Ga2O3 (C2/m), β-Ga2O3 structure, b < c < a, β = 104°, uniaxial strain perpendicular to (100), in-plane lattice parameters fixed; RPBE; σ_true at 8.2% tensile strain: 8.64 GPa
single H_Si defect 2.5 Å beneath the Si-terminated t-WSi2(112) surface, H sits at the side of the vacancy, whose formation is included; RPBE on rescaled rev-vdW-DF2 geometries (remark: the same calculation in rev-vdW-DF2 missed its lab check on pure metals); substitution energy (H taken from gaseous ½ H2, Si returned to solid Si): 1.77 eV; segregation energy E_seg with respect to the same type of site at a depth of 4.4 Å (negative if this site is favoured): -0.50 eV
bixbyite In2O3 (Ia-3), N in an interstitial position (N_i), charge 0, C1 symmetry, local vibrational mode: the highest of 3, mainly a stretch of O-N; HSE06 at r²SCAN's lattice (remark: its lab check passed, but had no case like this); vibrational frequency in the harmonic approximation: 1255 1/cm
cluster of 5 Cu atoms on Mo(110) precovered with 0.5 ML of O at threefold sites in a (2×1) pattern, lowest-energy structure found, unreacted with the surface; GGA-PBEsol (remark: the same calculation in r2SCAN+rVV10 missed its lab check; a larger cell may hold a lower, longer shape; rests on an intact structure that is metastable against reacting with the surface); ΔE of fission into supported clusters of size 3 and 2: 0.04 eV
a Ga dangling bond (backed by three N) near the interface of Al2SiO5 on GaN(0001), 0.9 Å into the GaN from interface 1, the Ga face, (0001), of GaN against Al2SiO5, total charge 0, reaction: Ga• + HF → Ga-F + H; r²SCAN+rVV10 (remark: one path at one site in one model; the start is hardly a minimum; not checked against measurements); EIS relative to neutral DB + HF(g): 0.95 eV
P63mc 4H-SiC with 2.08% P occupancy of the Si sublattice (1.0×10²¹ cm⁻³), neutral dopant in a periodic supercell, quasi-cubic site with 4 C neighbors, undoped r2SCAN lattice parameters, 3m site symmetry, without SOC; r2SCAN meta-GGA (remark: not checked against measurements; another form is close in energy, and other methods may prefer it); Fermi level relative to the conduction band minimum of the undoped host at the same electron concentration with a jellium background: 0.332 eV
adsorbed SiHCH3 on W(110); r²SCAN+rVV10//rev-vdW-DF2 (remark: the same calculation in rev-vdW-DF2 missed its lab check; some starts fell apart, so it may be short-lived); ΔEf (vs. CH4(g), SiH4(g), H2(g)): -2.14 eV
amorphous SiO_x network with stoichiometry x = 1.5 (represented by Si44O66), reaction Si-O + H2O → Si-OH + H-O of one molecule with one Si-O bond, at one 1.63 Å bond picked for a low product, with the attacked Si bonded to 4 O, and the leaving O to 2 Si at an angle of 153° to the bond, at the transition state; r²SCAN+rVV10 (remark: the glass is a bond-switching model); wavenumber of the imaginary mode with the remaining glass immobilised: 735 1/cm; separation between the Si under attack and the departing O: 2.01 angstrom; r(Si_attacked–O_molecule): 1.79 angstrom; r(O_mol···H_transferred): 1.12 angstrom; separation between the departing oxygen and the hydrogen being transferred: 1.32 angstrom
baddeleyite-type HfO2, Mo in an interstitial position (Mo_i), charge +2, spin 1, about Ci symmetry, nucleus: Hf with 7 O at 2.03 to 2.25 Å, 3.3 Å from the atom with the most spin, mean of 2 alike; HSE06 hybrid DFT (remark: the ground state is unsure); site spin magnetisation (Voronoi-cell integration): 0.000 electrons
InGaZnO4 (space group R3m) doped with 3.1×10²¹ cm⁻³ Mg on 25% of the Zn sites, Ga and Zn ordered into separate layers, periodic impurities in the neutral charge state, lattice vectors from r2SCAN before doping, SOC off; HSE06 on r²SCAN geometries (remark: not checked against measurements); free carriers per dopant in the host bands: 0.00; calculated undoped band-gap energy Eg0: 2.996 eV; energy separation of filled and empty bands in the doped crystal at the calculated k-points: 3.224 eV
a-SiBCN (8 at.% H, Si28B24N54C8H10 supercell), reaction B-N + H2O → B-OH + H-N of one molecule with one B-N bond, at one 1.51 Å bond picked as typical, with the attacked B bonded to 2 N and 1 C, and the leaving N to 1 B and 2 Si at angles of 124° and 140° to the bond, at the transition state; r²SCAN+rVV10 (remark: the glass is a bond-switching model); Bader charge on the attacked B atom: 2.20 e; Bader effective charge of the departing N atom: -2.11 e; Bader charge on the O atom of the molecule: -1.38 e; Bader charge of the transferred hydrogen: 0.59 e
loss of one Br atom from adsorbed SiBrI to the surface, forming SiI* and Br*, on Si-terminated NbSi2(10-12); rev-vdW-DF2 (remark: not checked against measurements; a pose with a barely broken bond is lower); energy change of the surface reaction, each species adsorbed on its own: -0.92 eV